Computed values

amorphous mixed oxide of indium, gallium and zinc in the atomic proportions 1:2:1, Ga atom (bonded to 4 O; 3.33 Å from the defect) at an O vacancy holding one H (charge -1; as H on metal; the missing O was bonded to 1 In, 1 Ga and 1 Zn; nearest metals In at 2.0 Å, Zn at 2.1 Å, Ga at 2.6 Å, Ga at 3.2 Å and Zn at 3.5 Å) by r²SCAN (remark: such values missed their lab check; a learned potential made the glass; metals trap two of the electrons, and in HSE06 such forms are almost never as stable as charge +1; includes a lasting rearrangement of the glass) → ⁷¹Ga quadrupolar coupling constant C_Q 9.7 MHz, asymmetry ηQ of the quadrupole coupling tensor 0.60
glassy InGaZnO₄, Ga atom (bonded to 4 O at 1.84 to 1.85 Å), no defects, quench #2 by LAK on r2SCAN geometries (remark: such values missed their lab check; a learned potential made the glass) → ⁷¹Ga quadrupolar coupling constant C_Q 11.2 MHz
amorphous mixed oxide of indium, gallium and zinc in the atomic proportions 1:1:4, Ga atom (bonded to 4 O; 3.28 Å from the defect) at interstitial H (charge -1; as H on metal; nearest metals Ga at 1.5 Å, In at 2.3 Å, Zn at 2.5 Å, Zn at 2.5 Å and Zn at 3.1 Å) by HSE06 on r2SCAN geometries (remark: such values missed their lab check; a learned potential made the glass; usually not the lowest form at this charge; includes a lasting rearrangement of the glass) → ⁷¹Ga quadrupolar coupling constant C_Q 10.8 MHz
amorphous In-Ga mixed oxide with a molar In-to-Ga ratio of 1:2, Ga atom (bonded to 4 O; 3.63 Å from the defect) at an O vacancy (charge +2; the missing O was bonded to 2 In and 2 Ga; nearest metals In at 2.1 Å, Ga at 2.4 Å, Ga at 2.5 Å, In at 2.5 Å and Ga at 3.6 Å) by r²SCAN (remark: such values missed their lab check; a learned potential made the glass) → ⁷¹Ga quadrupolar coupling constant C_Q -9.3 MHz, asymmetry ηQ of the quadrupole coupling tensor 0.87
amorphous In-Ga-Zn oxide (In:Ga:Zn = 10:1:1), Ga atom (bonded to 4 O; 3.64 Å from the defect) at interstitial H (charge +1; as a hydroxyl; nearest metals In at 2.5 Å, In at 2.7 Å, Zn at 2.7 Å, In at 2.9 Å and In at 3.1 Å) by LAK on r2SCAN geometries (remark: such values missed their lab check; a learned potential made the glass; the sign means little, as η is near 1) → ⁷¹Ga quadrupolar coupling constant C_Q -14.0 MHz
amorphous Ga-Zn mixed oxide with a molar Ga-to-Zn ratio of 2:1, Ga atom (bonded to 4 O; 3.98 Å from the defect) at an O vacancy (charge 0; the missing O was bonded to 3 Ga; nearest metals Ga at 1.6 Å, Ga at 1.7 Å, Ga at 2.4 Å, Ga at 2.8 Å and Zn at 3.1 Å) by LAK on r2SCAN geometries (remark: such values missed their lab check; a learned potential made the glass; includes a lasting rearrangement of the glass) → ⁷¹Ga quadrupolar coupling constant C_Q 22.3 MHz
amorphous In-Ga-Zn oxide (In:Ga:Zn = 3:1:2), Ga atom (bonded to 4 O; 3.03 Å from the defect) at interstitial H (charge -1; as a hydroxyl; nearest metals Zn at 2.4 Å, Zn at 2.4 Å, In at 2.6 Å, In at 2.7 Å and In at 2.9 Å) by HSE06 on r2SCAN geometries (remark: such values missed their lab check; a learned potential made the glass; the structure isn't a minimum in HSE06; it may ionize in a larger cell; metals trap two of the electrons, and in HSE06 such forms are almost never as stable as charge +1; includes a lasting rearrangement of the glass; the sign means little, as η is near 1) → ⁷¹Ga quadrupolar coupling constant C_Q -11.9 MHz
amorphous In-Ga-Zn oxide (In:Ga:Zn = 4:2:3), Ga atom (bonded to 4 O; 2.79 Å from the defect) at interstitial H (charge +1; as a hydroxyl; nearest metals In at 2.6 Å, In at 2.6 Å, In at 2.7 Å, Ga at 2.8 Å and In at 3.0 Å) by HSE06 on r2SCAN geometries (remark: such values missed their lab check; a learned potential made the glass) → ⁷¹Ga quadrupolar coupling constant C_Q -5.0 MHz
amorphous In-Ga mixed oxide with a molar In-to-Ga ratio of 1:1, Ga atom (neighbours O at 1.83, 1.85 and 1.89 Å; H at 1.64 Å; nearest metal In at 3.16 Å; 1.64 Å from the defect) at an O vacancy holding two H (charge 0; as two H on metals; the missing O was bonded to 1 In and 2 Ga; nearest metals Ga at 1.9 Å, Ga at 2.0 Å, In at 2.2 Å, In at 3.5 Å and Ga at 3.7 Å) by HSE06 on r2SCAN geometries (remark: such values missed their lab check; a learned potential made the glass) → ⁷¹Ga quadrupolar coupling constant C_Q -16.9 MHz, asymmetry ηQ of the quadrupole coupling tensor 0.23
amorphous mixed oxide of indium, gallium and zinc in the atomic proportions 3:1:1, Ga atom (with a share of the trapped electrons; neighbours O at 1.92, 1.93 and 1.99 Å; nearest metal In at 2.96 Å; 1.58 Å from the defect) at an O vacancy (charge 0; the missing O was bonded to 2 In and 1 Ga; nearest metals Ga at 1.6 Å, In at 1.9 Å, In at 2.6 Å, In at 3.5 Å and In at 3.7 Å) by r²SCAN (remark: such values missed their lab check; a learned potential made the glass; it may ionize in a larger cell) → ⁷¹Ga quadrupolar coupling constant C_Q 13.6 MHz, asymmetry ηQ of the quadrupole coupling tensor 0.63
amorphous In-Ga-Zn oxide (In:Ga:Zn = 2:1:1), Ga atom (bonded to 5 O; 3.97 Å from the defect) at an O vacancy (charge 0; the missing O was bonded to 3 In and 1 Zn; nearest metals In at 1.8 Å, In at 2.0 Å, Zn at 2.1 Å, In at 2.6 Å and Ga at 3.3 Å) by r²SCAN (remark: such values missed their lab check; a learned potential made the glass) → ⁷¹Ga quadrupolar coupling constant C_Q -13.9 MHz, asymmetry ηQ of the quadrupole coupling tensor 0.27
glassy Ga₂O₃, Ga atom (bonded to 5 O at 1.87 to 2.08 Å), no defects, quench #1 by LAK on r2SCAN geometries (remark: such values missed their lab check; a learned potential made the glass) → ⁷¹Ga quadrupolar coupling constant C_Q 7.6 MHz
amorphous mixed oxide of indium, gallium and zinc in the atomic proportions 2:2:1, Ga atom (bonded to 4 O; 2.96 Å from the defect) at interstitial H (charge +1; as a hydroxyl; nearest metals Ga at 2.5 Å, In at 2.7 Å, Ga at 2.8 Å, Zn at 2.8 Å and In at 2.9 Å) by LAK on r2SCAN geometries (remark: such values missed their lab check; a learned potential made the glass) → ⁷¹Ga quadrupolar coupling constant C_Q 14.0 MHz
amorphous Ga-Zn mixed oxide with a molar Ga-to-Zn ratio of 1:2, Ga atom (bonded to 4 O; 3.19 Å from the defect) at an O vacancy holding one H (charge +1; as H on metal; the missing O was bonded to 2 Ga and 1 Zn; nearest metals Ga at 1.8 Å, Zn at 1.9 Å, Zn at 2.5 Å, Ga at 3.2 Å and Zn at 3.6 Å) by LAK on r2SCAN geometries (remark: such values missed their lab check; a learned potential made the glass; includes a lasting rearrangement of the glass) → ⁷¹Ga quadrupolar coupling constant C_Q -25.3 MHz
amorphous In-Ga-Zn oxide (In:Ga:Zn = 1:3:2), Ga atom (bonded to 4 O at 1.83 to 1.88 Å) (the lower in coupling of 2 such), defect-free, quenched sample 1 by r²SCAN (remark: such values missed their lab check; a learned potential made the glass) → ⁷¹Ga quadrupolar coupling constant C_Q -16.0 MHz, asymmetry ηQ of the quadrupole coupling tensor 0.36
amorphous In-Ga mixed oxide with a molar In-to-Ga ratio of 3:1, Ga atom (bonded to 4 O at 1.83 to 1.90 Å), no defects, quench #1 by r2SCAN with semicore states (remark: such values missed their lab check; a learned potential made the glass) → ⁷¹Ga quadrupolar coupling constant C_Q 38.2 MHz
amorphous Ga-Zn oxide (Ga:Zn = 5:1), Ga atom (with a share of the trapped electrons; neighbours O at 1.95, 1.97, 1.99 and 2.17 Å; nearest metal Ga at 2.48 Å; 2.61 Å from the defect) at interstitial H (charge -1; as a hydroxyl; nearest metals Ga at 2.3 Å, Zn at 2.4 Å, Ga at 2.5 Å, Ga at 2.6 Å and Ga at 2.7 Å) by r²SCAN (remark: such values missed their lab check; a learned potential made the glass; metals trap two of the electrons, and in HSE06 such forms are almost never as stable as charge +1; includes a lasting rearrangement of the glass) → ⁷¹Ga quadrupolar coupling constant C_Q 32.2 MHz, asymmetry ηQ of the quadrupole coupling tensor 0.77
amorphous mixed oxide of indium, gallium and zinc in the atomic proportions 1:1:2, Ga atom (bonded to 4 O at 1.82 to 1.88 Å), no defects, quench #3 by LAK on r2SCAN geometries (remark: such values missed their lab check; a learned potential made the glass) → ⁷¹Ga quadrupolar coupling constant C_Q -8.9 MHz
amorphous mixed oxide of indium, gallium and zinc in the atomic proportions 1:4:1, Ga atom (bonded to 4 O; 2.80 Å from the defect) at interstitial H (charge -1; as a hydroxyl; nearest metals Ga at 2.4 Å, Zn at 2.5 Å, Zn at 2.5 Å, Ga at 2.8 Å and In at 3.0 Å) by r²SCAN (remark: such values missed their lab check; a learned potential made the glass; it may ionize in a larger cell; metals trap two of the electrons, and in HSE06 such forms are almost never as stable as charge +1) → ⁷¹Ga quadrupolar coupling constant C_Q 19.2 MHz, asymmetry ηQ of the quadrupole coupling tensor 0.47
amorphous In-Ga mixed oxide with a molar In-to-Ga ratio of 1:5, Ga atom (with a share of the trapped electrons; neighbours O at 1.91, 1.92 and 1.93 Å; nearest metal Ga at 2.46 Å; 1.52 Å from the defect) at an O vacancy (charge 0; the missing O was bonded to 3 Ga; nearest metals Ga at 1.5 Å, Ga at 1.6 Å, Ga at 2.2 Å, Ga at 3.5 Å and Ga at 3.9 Å) by HSE06 on r2SCAN geometries (remark: such values missed their lab check; a learned potential made the glass; the sign means little, as η is near 1) → ⁷¹Ga quadrupolar coupling constant C_Q -25.2 MHz, asymmetry ηQ of the quadrupole coupling tensor 0.95